According to r2SCAN, Cr3Ga on top of AlSb(001) has an interfacial energy γ of 1.72 J m-2.
At the r2SCAN+rVV10 level, W(110) on VB(111) (CrB structure) shows a work of interfacial separation per unit area of 5.57 J m-2, an adhesion energy Wad (capped at twice the metal's surface energy) of 5.57 J m-2, a wetting angle θ of 65 deg and an equilibrium interface separation deq of 1.72 Å.
At the r2SCAN+rVV10 level, the orthorhombic Ta3N5(001)/trigonal ZrSe2(0001) interface shows an interface separation energy of 0.48 J m-2, a d_min (film–substrate) of 2.93 Å and an interfacial dipole of -0.08 eV.
At the r2SCAN+rVV10 level, the cubic ThP(100)/rhombohedral CuFeO2(01-12) interface shows a d_min (film–substrate) of 2.31 Å and an interfacial dipole of -1.82 eV.
According to r2SCAN, Pd3B on top of CdS(0001) has an interfacial energy γ of 0.89 J m-2.
According to r2SCAN+rVV10 with HSE06 band edges, P21/m ZrTe3(001) on P-3m1 Nd2O2Se(01-11) (remark: this method failed a lab check: a barrier's change between two metals on one substrate; 4f levels left out) has a Schottky barrier Φn of 2.82 eV and a Schottky barrier Φp of 0.16 eV.
At the r2SCAN+rVV10 with HSE06 band edges level, tetragonal CsN3(112) on a tetragonal PbF4(001) substrate shows a valence-band edge of CsN3 above that of PbF4 of 3.21 eV and a conduction-band edge of CsN3 above that of PbF4 of 4.86 eV.
According to a dielectric-dependent hybrid + spin-orbit coupling, the junction between SrSnO3 and K0.5Na0.5NbO3 on K0.5Na0.5NbO3(001) (remark: this method failed a lab check: barrier for electrons) has a conduction-band edge of K0.5Na0.5NbO3 above that of SrSnO3 of -0.869 eV.
According to HSE06 with r2SCAN's spin-orbit shift, In2Se3-tet on GeSe has a calculated band gap of GeSe of 1.819 eV and a calculated band gap of In2Se3-tet of 1.504 eV.
At the r2SCAN+rVV10 level, Pa-3 CuS2(100) on P4/mbm RbAlF4(001) (remark: this method failed a lab check: work of separation) shows an interface separation energy of 0.14 J m-2.
At the r2SCAN+rVV10 with HSE06 band edges level, hexagonal InN(10-10) on a cubic Ge(111) substrate (remark: this method missed its lab check) shows a conduction-band edge of InN above that of Ge of -1.18 eV.
According to r2SCAN+rVV10 with HSE06 band edges, trigonal La2O3(0001) on a monoclinic Te2O5(001) substrate has a valence-band edge of La2O3 above that of Te2O5 of 0.55 eV and a conduction-band edge of La2O3 above that of Te2O5 of 2.49 eV.
At the r2SCAN level, Si(001)/CoSi2(001) heterointerface of the sevenfold type with Bi atoms occupying Si sites (impurity sheet density 0.84×10¹⁴ cm⁻²) (remark: the contact is strongly strained; the reference site may not be converged; an idealized interface; this method failed its lab check) shows a ΔE_seg (bulk Si → interface) of -0.60 eV and an energy of segregation to the interface from within CoSi2 of -1.92 eV.
At the r2SCAN+rVV10 level, La(001) on ZrO2(001) (tetragonal zirconia structure) (remark: this method failed its lab check) shows a work of interfacial separation per unit area of 1.76 J m-2, an adhesion energy Wad (capped at twice the metal's surface energy) of 1.68 J m-2 and a wetting angle θ of 0 deg.
At the r2SCAN+rVV10 level, the orthorhombic Cu3Sn(100)/cubic Mg2Sn(111) interface shows a d_min (film–substrate) of 2.64 Å and an interfacial dipole of 1.65 eV.
At the r2SCAN level, the crystalline NbTaC2/amorphous HfO2 interface (remark: a learned potential made the glass; this method failed its lab check) shows an effective work function of the metal on the dielectric of 4.121 eV.